Computed values

At the HSE06 level, the complex formed by the O vacancy and the O vacancy in sinoite (disilicon dinitride oxide) (-1 charge state, S = 1/2, symmetry close to Cs) shows a net spin on all the N atoms of 0.26 electrons, a net spin on all the O atoms of 0.03 electrons and a net spin on all the Si atoms of 0.72 electrons.

At the HSE06 level, N on O's site in rutile SnO2 (space group P42/mnm) (charge +1, spin 1, about Cs symmetry) (remark: this charge is never the stable one) shows a net spin on all the N atoms of 1.67 electrons, a net spin on all the O atoms of 0.34 electrons and a net spin on all the Sn atoms of -0.01 electrons.

At the HSE06 level, Y on Si's site in beta-Si3N4 (space group P63/m) (charge 0, spin 1/2, about Cs symmetry) shows a net spin on all the N atoms of 1.00 electrons, a net spin on all the Si atoms of 0.00 electrons and a net spin on all the Y atoms of -0.01 electrons.

At the PBEsol on HSE06 geometries level, N replacing O in zincite (zinc monoxide) (+2 charge state, S = 1/2, symmetry close to Cs) (remark: this charge is never the stable one) shows a net spin on all the N atoms of 0.45 electrons, a net spin on all the O atoms of 0.43 electrons and a net spin on all the Zn atoms of 0.12 electrons.